DFT results

At the OFR2 level, HfTi2Fe3IrRh2Ga3 (Cm) (remark: doubtful: it includes the strain energy of another functional's geometry) shows a ΔE_mix vs. Imm2 HfTi2Fe3Rh3Ga3 and Imm2 HfTi2Fe3Ir3Ga3 of -0.885 meV/atom.
According to OFR2, HfTi2Fe3Ir2RhGa3 (Cm) (remark: doubtful: it includes the strain energy of another functional's geometry) has a ΔE_mix vs. Imm2 HfTi2Fe3Rh3Ga3 and Imm2 HfTi2Fe3Ir3Ga3 of 1.006 meV/atom.